Computed values

When the (010) surface plane of RhPd₅ (Cmmm) (17.4-Å-thick slab) is calculated with r2SCAN+D3(BJ)-ATM, the mean density of states in a window of roughly ±0.2 eV centred on EF is 1.911 states/eV per atom.
When HfPdCuIn (F4̄3m) is calculated with HSE06, the mean density of states in a window of roughly ±0.2 eV centred on EF is 0.273 states/eV per atom and the average Fermi velocity is 6.270 10⁵ m/s.
We ran HSE12 on the (001) surface of Mg5Rh6Cu (Immm) (13.0 Å film) and found that its mean density of states in a window of roughly ±0.2 eV centred on EF is 0.509 states/eV per atom.
We ran HSE06 on the (010) surface of ScHf5C6 (C2/m) (4.9 Å film) and found that its mean density of states in a window of roughly ±0.2 eV centred on EF is 0.301 states/eV per atom.
When AlNbC₂ (R3̄m) is calculated with HISS, the mean density of states in a window of roughly ±0.2 eV centred on EF is 0.104 states/eV per atom.
When the (11-20) surface of HfZrN2 (P63/mmc) (4.8 Å film) is calculated with r2SCAN, the mean density of states in a window of roughly ±0.2 eV centred on EF is 0.404 states/eV per atom.
We ran HISS on HfNb₄N₅ (I4/m) and found that its mean density of states in a window of roughly ±0.2 eV centred on EF is 0.244 states/eV per atom.
We ran r2SCAN+SOC on the (110) surface plane of AuZnGe (F4̄3m) (10.7-Å-thick slab) and found that its mean density of states in a window of roughly ±0.2 eV centred on EF is 0.258 states/eV per atom.
When the (110) surface plane of Nb₂Au₃ (I4/mmm) (8.1-Å-thick slab) is calculated with HSE06, the mean density of states in a window of roughly ±0.2 eV centred on EF is 0.665 states/eV per atom.
We ran AM05 on the (110) surface plane of ordered Ba₀.₅Ca₀.₅Au (P4/mmm) (10.6-Å-thick slab) (remark: doubtful) and found that its mean density of states in a window of roughly ±0.2 eV centred on EF is 0.638 states/eV per atom.
We ran r2SCAN on In₂GaTe₂Se (I4mm) and found that its mean density of states in a window of roughly ±0.2 eV centred on EF is 0.440 states/eV per atom.
When SrLaPd2As2 (P-3m1) is calculated with PBEsol, the mean density of states in a window of roughly ±0.2 eV centred on EF is 0.268 states/eV per atom, the GH is 34.77 GPa, the isotropic Young's modulus in the Voigt–Reuss–Hill (VRH) scheme is 91.74 GPa, the elastic modulus C11 is 163.8 GPa, the elastic modulus C12 is 102.9 GPa and the elastic modulus C13 is 41.37 GPa.